Simulation summary

Q: What does PBE+D3 give for ordered CdSe0.25Te0.75 (I-42m, tetragonal)?
A: The hole effective mass m_h* harmonically averaged over directions is 0.141 m0.